| Formula | Case | Theory | Remark | Core-level Al 2p3/2 binding energy (from the vacuum level of the adsorbate-free surface, calibrated to one measured line) [eV] |
|---|---|---|---|---|
| GaN(10-10) (clean surface) | Al atom (bonded to 2 C, and to N of the surface) of intact adsorbed AlMe3, coverage 1.01 per nm² | HSE06 ΔSCF on r2SCAN+rVV10 geometries | its lab check passed, but had no case like this; partly dissociated, with a bond stretched by over 18%; its calibration, in a metal, may not carry over; at best metastable, as a reacted form is lower | 78.49 |
| bare α-Al2O3(0001) | surface Al atom (bonded to 3 O, and to S of the adsorbate; 0.4 Å above the adsorbate-free surface's top heavy atom) beside adsorbed atomic S, coverage 0.73 per nm² | PBEsol ΔSCF on r2SCAN+rVV10 geometries | its lab check passed, but had no case like this; its calibration, in a metal, may not carry over | 78.68 |